- MgZnO2 (C2/m, #12): DFT-LDA calculated bandgap 2.05 eV [measured: Mg0.5Zn0.5O (alloy): band gap = 4.5 eV (film)]
- Rb2KVO8 (I-42m, #121): MACE-MPA-0 (machine-learned potential) G_VRH 12.72 GPa, isotropic Young's modulus in the Voigt–Reuss–Hill (VRH) scheme 33.87 GPa, elastic modulus C11 63.69 GPa, elastic modulus C12 24.02 GPa, elastic modulus C13 22.61 GPa, elastic modulus C33 41.70 GPa
- molybdic anhydride-II (P21/m, #11), under uniaxial strain of +1% in the [010] direction, other dimensions fixed: rev-vdW-DF2 average nearest-neighbor distance 1.773 Å, minimum first-shell coordination distance d_min of Mo 1.684 Å, longest Mo–X distance (X = first-shell neighbor) 1.958 Å
- SnO (tin(II) oxide), 2D form, in-plane uniaxial ε = +1.5%, ⊥ shortest lattice translation: DFT-LDA E_vac − E_CBM 2.74 eV
- TaNbTe8 (P422, #89): PET-MAD-S 1.6 (machine-learned potential) formation energy per atom -0.33 eV/atom
- Pb2ZrNbO6 (P4mm, #99), +2.4% biaxial strain parallel to (001), zero out-of-plane strain: r²SCAN calculated bandgap 0.00 eV
- CdZn4S5 (R3m, #160), +1.2% equibiaxial strain in (0001): GGA-PBEsol cell volume per atom 20.6 Å³/atom
- GaN (gallium mononitride) (P63/mmc, #194): DFT-LDA (remark: doubtful) mh* (harmonic average over directions) 1.556 mₑ [measured: GaN (phase not stated): hole mass = 0.6 m_e (4 K)]
- Bi2Ga2As3Br3, 2D form: r2SCAN+rVV10 (remark: doubtful) E_vac − E_CBM 4.79 eV
- CoTi (Pm-3m, #221), at the lattice parameters of CoFe: r2SCAN+rVV10 (remark: doubtful) density of states within about 0.2 eV of the Fermi energy 0.621 states/eV per atom, electron spin polarization in an energy window around EF 67.53 %, largest single-site spin moment (m_max) 1.066 μB
- TiGe2 (I4/mmm): WC density of states within about 0.2 eV of the Fermi energy 0.650 states/eV per atom, average electron speed at the Fermi level 4.426 10⁵ m/s
- Sc2InGaO6 (P-6m2, #187): HSEsol calculated minimum direct band gap 4.133 eV